Calculated properties

At the hybrid DFT (HSE06) level, A15 Ta₃Sn (-0.5% uniaxial deformation along [111]) shows a theoretical band gap Eg of 0.00 eV. In experiments on unstrained Ta3Sn (A15, Pm-3n), the band gap is 0 eV (a metal, no gap).

According to hybrid DFT (HSE06), GaGeO₃ in P-31m, trigonal has a CBM effective mass of 0.28 m_e.

According to DFT (r2SCAN), Ge4SeTe3 in Cmmm (remark: without LO-TO splitting) has a highest Γ-point phonon frequency of 176 cm^-1.

According to DFT (PBEsol), YAl2GaN4 in Pmm2 has an enthalpy of formation of -1.13 eV/atom.